Simulation summary

crystal & case & functional & remark & E$_{th}$ (thermochemical, 0 K) [eV] \\
\hline
gas-phase ion-pair formation e⁻ + AlH2(OMe) → AlH2⁺ + OCH3⁻ + e⁻ & - & r2SCAN-D4//ωB97X-D3(BJ) & not checked against measurements & 10.54 \\
gas-phase dissociative electron attachment e⁻ + Ph → C6H4 (SMILES c1ccccc#1) + H⁻ & parent molecule: phenyl radical & CCSD(T)//ωB97X-D3(BJ) & not checked against measurements & 2.74 \\
electron-impact ion-pair formation from gas-phase YOCl giving YO⁺ and Cl⁻ & - & PBE0-D3(BJ)//ωB97X-D3(BJ) & not checked against measurements & 7.25 \\
the gas-phase dissociative electron attachment e⁻ + FeBr2(CO)4 → FeBr(CO)4 + Br⁻ & - & PBE0-D3(BJ)//ωB97X-D3(BJ) & not checked against measurements & -1.27 \\
electron ionization of gaseous Co(CO)(NO)(PH$_{3}$) with neutral loss of Co(CO)(NO) to leave PH$_{3}$⁺ and 2 free electrons & - & ωB97M-V//ωB97X-D3(BJ) & not checked against measurements; spin-contaminated & 10.91 \\
fragmentation of gas-phase CF$_{3}$OCF=CF$_{2}$ into neutral CF$_{2}$OCFCF$_{2}$ and the atomic fluorine anion upon electron capture & parent molecule: perfluoro(methyl vinyl ether) & r2SCAN-D4//ωB97X-D3(BJ) & not checked against measurements & 2.02 \\
gas-phase dissociative ionization e⁻ + AlH2(NEtMe2) → AlH2⁺ + NEtMe2 + 2 e⁻ & - & B2GP-PLYP-D3(BJ)//ωB97X-D3(BJ) & not checked against measurements & 8.23 \\
the gas-phase dissociative ionization e⁻ + Mo(iPrCp)2H2 → Mo(iPrCp)H2⁺ (rearranged) + iPrCp + 2 e⁻ & - & B2GP-PLYP-D3(BJ)//ωB97X-D3(BJ) & not checked against measurements & 11.82 \\
dissociative electron attachment to gas-phase Rh(CO)(NH$_{3}$) producing Rh(NH$_{3}$)⁻ and CO & - & PBE0-D3(BJ)//ωB97X-D3(BJ) & not checked against measurements & 2.46 \\
gas-phase dissociative ionization e⁻ + AlMe(iPr) → Al(iPr)⁺ + CH3 + 2 e⁻ & - & r2SCAN-D4//ωB97X-D3(BJ) & not checked against measurements & 9.02 \\
dissociative electron attachment to gas-phase InBr$_{3}$(CO) producing InBr$_{3}$⁻ and CO & - & B2GP-PLYP-D3(BJ)//ωB97X-D3(BJ) & not checked against measurements & -2.09 \\
gas-phase dissociative ionization e⁻ + SnMe3(dmae) → SnMe3 + dmae⁺ (rearranged) + 2 e⁻ & dmae: 2-dimethylaminoethoxo & PBE0-D3(BJ)//ωB97X-D3(BJ) & not checked against measurements & 8.39 \\
gas-phase dissociative ionization e⁻ + Mo(CO)2(CNMe) → Mo(CO)2 + CNMe⁺ + 2 e⁻ & CNMe: methyl isocyanide & ωB97M-V//ωB97X-D3(BJ) & not checked against measurements; a ground state's spin is unsure & 13.74 \\
electron ionization of gaseous SiH$_{3}$(NH$_{2}$) with neutral loss of SiH$_{3}$ to leave NH$_{2}$⁺ and 2 free electrons & - & r2SCAN-D4//ωB97X-D3(BJ) & not checked against measurements & 15.14 \\
gas-phase dissociative electron attachment e⁻ + Mo(NtBu)2Cl → Mo(NtBu)2⁻ + Cl & - & B2GP-PLYP-D3(BJ)//ωB97X-D3(BJ) & not checked against measurements; spin-contaminated & 3.70 \\
SeOCl⁺ + Cl + 2e⁻ channel in electron ionization of gaseous SeOCl$_{2}$ & - & B2GP-PLYP-D3(BJ)//ωB97X-D3(BJ) & not checked against measurements & 11.59 \\